hcp Au in P63/mmc; RPBE; N(E) within ~0.2 eV of E_F 0.304 states/eV per atom; average Fermi velocity 13.07 10⁵ m/s
Cr2CoGa in Fm-3m; optB88-vdW; N(E) within ~0.2 eV of E_F 1.145 states/eV per atom; average Fermi velocity 1.803 10⁵ m/s; DOS spin polarization near E_F 60.48 %; max. atomic spin moment m_s 2.244 μB
TaWN2 in P-3m1; PBE; N(E) within ~0.2 eV of E_F 0.416 states/eV per atom; average Fermi velocity 5.912 10⁵ m/s
Sr2HfNbO6 in P4/mmm; PBE; N(E) within ~0.2 eV of E_F 0.243 states/eV per atom
HfZrTiN3 in P3m1, (0001) biaxial strain, ε = +0.5%; vdW-DF-C09; N(E) within ~0.2 eV of E_F 0.334 states/eV per atom
PdIrSi in Amm2; r2SCAN+rVV10; N(E) within ~0.2 eV of E_F 0.403 states/eV per atom
PdCu5Sn2 in Pm, +1% [100] uniaxial strain; PBEsol; N(E) within ~0.2 eV of E_F 0.300 states/eV per atom; energy relative to the unstrained structure 0.528 meV atom⁻¹; stress along the uniaxial loading direction (positive for tension) 1.014 GPa
Hf2Ge in I4/mcm, (001) biaxial strain, ε = +2%; r2SCAN; N(E) within ~0.2 eV of E_F 0.358 states/eV per atom
AuSbPBr in P3m1, P = 1 GPa; LDA; N(E) within ~0.2 eV of E_F 0.379 states/eV per atom
YAg2B2C in I4/mmm; PW91; N(E) within ~0.2 eV of E_F 0.261 states/eV per atom
WMo4As4P in Cm, +2.4% biaxial strain in the (001) plane; LDA; N(E) within ~0.2 eV of E_F 0.470 states/eV per atom; energy relative to the unstrained structure 23.48 meV atom⁻¹; mean in-plane normal stress in the tension-positive convention 9.628 GPa
MoReSe4 in P-6m2; PBE+D3(BJ); N(E) within ~0.2 eV of E_F 0.559 states/eV per atom; DOS spin polarization near E_F 6.31 %; max. atomic spin moment m_s 0.195 μB
Co6AgNi in P-6m2; LDA (VWN); N(E) within ~0.2 eV of E_F 0.880 states/eV per atom; DOS spin polarization near E_F -65.37 %; max. atomic spin moment m_s 1.701 μB
ZrTaN2 in P-6m2; PBE; N(E) within ~0.2 eV of E_F 0.465 states/eV per atom; average Fermi velocity 6.073 10⁵ m/s
CsCl-type LaZn in Pm-3m; PBE; N(E) within ~0.2 eV of E_F 1.066 states/eV per atom; average Fermi velocity 4.025 10⁵ m/s; ħω_p (directional average) 4.699 eV; direction-averaged ρλ 11.63 10⁻¹⁶ Ω m²
ordered Ga0.5Al0.5Bi in P3m1, -2.4% strain along [0001], no Poisson relaxation; PBEsol (remark: doubtful: the k-mesh, or the interpolation on it, may be too coarse); N(E) within ~0.2 eV of E_F 0.044 states/eV per atom
LiPt in P-6m2; PBE; N(E) within ~0.2 eV of E_F 0.312 states/eV per atom; average Fermi velocity 8.554 10⁵ m/s; ħω_p (directional average) 6.749 eV; ħω_p,ab 7.916 eV; ω_p ∥ c 3.363 eV; direction-averaged ρλ 9.810 10⁻¹⁶ Ω m²
TaW2Mo2C5 in P3m1, +1.5% shear strain between [1-100] and [0001]; PBE; N(E) within ~0.2 eV of E_F 0.287 states/eV per atom; energy relative to the unstrained structure 1.761 meV atom⁻¹; shear stress 3.509 GPa
ordered Ga0.5Al0.5 in R-3m, (0001) biaxial strain, ε = -3%; rSCAN; N(E) within ~0.2 eV of E_F 0.371 states/eV per atom
PbSi3C2Ge2 in P3m1; LDA (remark: doubtful); N(E) within ~0.2 eV of E_F 0.164 states/eV per atom
LaY in P-6m2, +3.6% biaxial strain in the (0001) plane; LDA (remark: doubtful); N(E) within ~0.2 eV of E_F 1.780 states/eV per atom; energy relative to the unstrained structure 16.86 meV atom⁻¹
PdNb2S6 in C2/m; rev-vdW-DF2; N(E) within ~0.2 eV of E_F 0.170 states/eV per atom
Zn4Bi2S in P4/mmm; PBE; N(E) within ~0.2 eV of E_F 0.386 states/eV per atom
Ti2ZrCN2 in I4/mmm, (110) biaxial strain, ε = -4.5%; LDA; N(E) within ~0.2 eV of E_F 0.352 states/eV per atom